DFT results

r2SCAN+rVV10 run on rubidium gold uranium selenide (RbAuUSe3) (Cmcm, #63) finished: electric field gradient Vzz at Rb = 1.84 ×10²¹ V/m², quadrupole asymmetry parameter for rubidium = 0.58, magnitude of CQ(Rb) = 5.94 MHz, highest Rb NQR frequency = 3.13 MHz
DFT-r2SCAN run on Sr2Pt2Ga3Sn intermetallic (Cm, #8) finished: electric field gradient Vzz at Sn = 8.91 ×10²¹ V/m², quadrupole asymmetry parameter for tin = 0.31
r2SCAN+rVV10 run on sodium thallium cerium chloride (NaTlCeCl6) (P-31c, #163) finished: electric field gradient Vzz at Na = 0.082 ×10²¹ V/m², quadrupole asymmetry parameter for sodium = 0.00, magnitude of CQ(Na) = 0.207 MHz, highest Na NQR frequency = 0.103 MHz, electric field gradient Vzz at Tl = 1.16 ×10²¹ V/m², quadrupole asymmetry parameter for thallium = 0.00
r2SCAN+rVV10 run on Tl3MnPu2Se6 (C2/m) finished: electric field gradient Vzz at Mn = 0.62 ×10²¹ V/m², quadrupole asymmetry parameter for manganese = 0.53, magnitude of CQ(Mn) = 4.98 MHz, highest Mn NQR frequency = 1.42 MHz
r2SCAN+U run on EuGe2VO7 (C2) finished: electric field gradient Vzz at Ge = 7.33 ×10²¹ V/m², quadrupole asymmetry parameter for germanium = 0.92, magnitude of CQ(Ge) = 34.7 MHz, highest Ge NQR frequency = 5.37 MHz, electric field gradient Vzz at V = -4.80 ×10²¹ V/m², quadrupole asymmetry parameter for vanadium = 0.68
r2SCAN+rVV10 run on Ca(OH)I·4H2O (P-1, #2) finished: electric field gradient Vzz at Ca = 2.64 ×10²¹ V/m², quadrupole asymmetry parameter for calcium = 0.88, magnitude of CQ(Ca) = 2.61 MHz, highest Ca NQR frequency = 0.512 MHz, electric field gradient Vzz at I = -8.02 ×10²¹ V/m², quadrupole asymmetry parameter for iodine = 0.90
r2SCAN+U run on FeCr3(PO4)6 (P1) finished: electric field gradient Vzz at Fe = 0.65 ×10²¹ V/m², quadrupole asymmetry parameter for iron = 0.47
DFT-r2SCAN run on CaPtGa intermetallic (P6_3/mmc, #194) finished: electric field gradient Vzz at Ca = -1.52 ×10²¹ V/m², quadrupole asymmetry parameter for calcium = 0.00, magnitude of CQ(Ca) = 1.50 MHz, highest Ca NQR frequency = 0.321 MHz, electric field gradient Vzz at Ga = 15.9 ×10²¹ V/m², quadrupole asymmetry parameter for gallium = 0.00
r2SCAN+rVV10 run on cesium rubidium chloride (Cs5RbCl6) (C2/m, #12) finished: electric field gradient Vzz at Rb = 0.21 ×10²¹ V/m², quadrupole asymmetry parameter for rubidium = 0.68, magnitude of CQ(Rb) = 0.672 MHz, highest Rb NQR frequency = 0.361 MHz
DFT-r2SCAN run on Mg3TcH7 (P63/mmc) finished: electric field gradient Vzz at Tc = 3.27 ×10²¹ V/m², quadrupole asymmetry parameter for technetium = 0.00, magnitude of CQ(Tc) = 10.2 MHz, highest Tc NQR frequency = 1.70 MHz
r2SCAN+rVV10 run on cesium silver lead bromide (Cs2Ag2PbBr6) (C2/m, #12) finished: electric field gradient Vzz at Pb = 12.5 ×10²¹ V/m², quadrupole asymmetry parameter for lead = 0.40
r2SCAN+rVV10 run on rubidium europium chloride (Rb2EuCl4) (I4/mmm, #139) finished: electric field gradient Vzz at Rb = -2.74 ×10²¹ V/m², quadrupole asymmetry parameter for rubidium = 0.00, magnitude of CQ(Rb) = 8.85 MHz, highest Rb NQR frequency = 4.42 MHz, electric field gradient Vzz at Eu = -2.68 ×10²¹ V/m², quadrupole asymmetry parameter for europium = 0.00
DFT-r2SCAN run on MgAl intermetallic (Pmma, #51) finished: electric field gradient Vzz at Mg = 0.21 ×10²¹ V/m², quadrupole asymmetry parameter for magnesium = 0.47, magnitude of CQ(Mg) = 0.998 MHz, highest Mg NQR frequency = 0.288 MHz, electric field gradient Vzz at Al = -0.33 ×10²¹ V/m², quadrupole asymmetry parameter for aluminum = 0.62
DFT-r2SCAN run on PbSbO2At (Cmcm, #63) finished: electric field gradient Vzz at Pb = -2.66 ×10²¹ V/m², quadrupole asymmetry parameter for lead = 0.95, electric field gradient Vzz at Sb = -25.0 ×10²¹ V/m², quadrupole asymmetry parameter for antimony = 0.24, magnitude of CQ(Sb) = 328 MHz, highest Sb NQR frequency = 97.3 MHz
DFT-r2SCAN run on Y3As2Se (Immm, #71) finished: electric field gradient Vzz at As = 0.88 ×10²¹ V/m², quadrupole asymmetry parameter for arsenic = 0.81, magnitude of CQ(As) = 6.62 MHz, highest As NQR frequency = 3.65 MHz, electric field gradient Vzz at Se = -1.78 ×10²¹ V/m², quadrupole asymmetry parameter for selenium = 0.54
DFT-r2SCAN run on barium palladium silicide (BaPdSi4) (C2/m, #12) finished: electric field gradient Vzz at Ba = 5.19 ×10²¹ V/m², quadrupole asymmetry parameter for barium = 0.63, magnitude of CQ(Ba) = 29.6 MHz, highest Ba NQR frequency = 15.8 MHz, electric field gradient Vzz at Pd = 2.79 ×10²¹ V/m², quadrupole asymmetry parameter for palladium = 0.75
DFT-r2SCAN run on Fe4Co8Al3Si (R-3m) finished: electric field gradient Vzz at Si = -0.62 ×10²¹ V/m², quadrupole asymmetry parameter for silicon = 0.00
DFT-r2SCAN run on La2Cu3Ga4Sn intermetallic (P-4m2, #115) finished: electric field gradient Vzz at La = 7.09 ×10²¹ V/m², quadrupole asymmetry parameter for lanthanum = 0.73, magnitude of CQ(La) = 35.3 MHz, highest La NQR frequency = 7.14 MHz, electric field gradient Vzz at Sn = -9.33 ×10²¹ V/m², quadrupole asymmetry parameter for tin = 0.00
r2SCAN+U run on V(SO4)F (P-1, #2) finished: electric field gradient Vzz at S = 0.93 ×10²¹ V/m², quadrupole asymmetry parameter for sulfur = 0.38, magnitude of CQ(S) = 1.56 MHz, highest S NQR frequency = 0.798 MHz, electric field gradient Vzz at F = 9.62 ×10²¹ V/m², quadrupole asymmetry parameter for fluorine = 0.10
DFT-r2SCAN run on ZrRh5As (P4/mmm) finished: electric field gradient Vzz at Zr = -2.32 ×10²¹ V/m², quadrupole asymmetry parameter for zirconium = 0.00, magnitude of CQ(Zr) = 9.87 MHz, highest Zr NQR frequency = 2.96 MHz, electric field gradient Vzz at As = 4.83 ×10²¹ V/m², quadrupole asymmetry parameter for arsenic = 0.00
DFT-r2SCAN run on Fe3Rh12Zn (P4/mmm) finished: electric field gradient Vzz at Zn = 0.51 ×10²¹ V/m², quadrupole asymmetry parameter for zinc = 0.00, magnitude of CQ(Zn) = 1.50 MHz, highest Zn NQR frequency = 0.450 MHz
DFT-r2SCAN run on bismuth cobalt sulfide (Bi4CoS7) (C2/m, #12) finished: electric field gradient Vzz at Co = 10.4 ×10²¹ V/m², quadrupole asymmetry parameter for cobalt = 0.35, magnitude of CQ(Co) = 106 MHz, highest Co NQR frequency = 22.4 MHz
r2SCAN+rVV10 run on francium lithium magnesium sulfide (FrLiMgS2) (I-4m2, #119) finished: electric field gradient Vzz at Fr = -6.39 ×10²¹ V/m², quadrupole asymmetry parameter for francium = 0.00, electric field gradient Vzz at Li = 0.011 ×10²¹ V/m², quadrupole asymmetry parameter for lithium = 0.00, magnitude of CQ(Li) = 0.010 MHz, highest Li NQR frequency = 0.005 MHz
r2SCAN+rVV10 run on Rb2PbSbH (P2_1/m, #11) finished: electric field gradient Vzz at H = -0.042 ×10²¹ V/m², quadrupole asymmetry parameter for hydrogen = 0.95, magnitude of CQ(H) = 0.0029 MHz, highest H NQR frequency = 0.0029 MHz
r2SCAN+rVV10 run on C36H30I2P2Pd (P-1, #2) finished: electric field gradient Vzz at P = -6.06 ×10²¹ V/m², quadrupole asymmetry parameter for phosphorus = 0.10, electric field gradient Vzz at I = 65.8 ×10²¹ V/m², quadrupole asymmetry parameter for iodine = 0.27, magnitude of CQ(I) = 1094 MHz, highest I NQR frequency = 324 MHz
r2SCAN+rVV10 run on CH5MnO4P (Pnma, #62) finished: electric field gradient Vzz at P = -2.80 ×10²¹ V/m², quadrupole asymmetry parameter for phosphorus = 0.76
DFT-r2SCAN run on NdZnPO (R-3m, #166) finished: electric field gradient Vzz at Zn = 2.66 ×10²¹ V/m², quadrupole asymmetry parameter for zinc = 0.00, magnitude of CQ(Zn) = 7.84 MHz, highest Zn NQR frequency = 2.35 MHz, electric field gradient Vzz at P = -0.46 ×10²¹ V/m², quadrupole asymmetry parameter for phosphorus = 0.00
DFT-r2SCAN run on EuMnOTe2 (C2/m) finished: electric field gradient Vzz at O = 4.63 ×10²¹ V/m², quadrupole asymmetry parameter for oxygen = 0.03, magnitude of CQ(O) = 2.87 MHz, highest O NQR frequency = 0.859 MHz
r2SCAN+rVV10 run on Cd(NH3)2Cl2 (C2/m) finished: electric field gradient Vzz at Cl = -5.19 ×10²¹ V/m², quadrupole asymmetry parameter for chlorine = 0.30, magnitude of CQ(Cl) = 10.3 MHz, highest Cl NQR frequency = 5.20 MHz
DFT-r2SCAN run on Zr6AuBi intermetallic (Pm-3, #200) finished: electric field gradient Vzz at Zr = -7.75 ×10²¹ V/m², quadrupole asymmetry parameter for zirconium = 0.90, magnitude of CQ(Zr) = 33.0 MHz, highest Zr NQR frequency = 8.87 MHz, electric field gradient Vzz at Au = 0.00 ×10²¹ V/m², electric field gradient Vzz at Bi = 0.00 ×10²¹ V/m²
DFT-r2SCAN run on MnAgAu4Al2 intermetallic (R-3m, #166) finished: electric field gradient Vzz at Al = 0.06 ×10²¹ V/m², quadrupole asymmetry parameter for aluminum = 0.00, magnitude of CQ(Al) = 0.209 MHz, highest Al NQR frequency = 0.063 MHz
DFT-r2SCAN run on NbW2 intermetallic (Fmmm, #69) finished: electric field gradient Vzz at Nb = 4.65 ×10²¹ V/m², quadrupole asymmetry parameter for niobium = 0.60, magnitude of CQ(Nb) = 36.0 MHz, highest Nb NQR frequency = 5.82 MHz, electric field gradient Vzz at W = -4.05 ×10²¹ V/m², quadrupole asymmetry parameter for tungsten = 0.18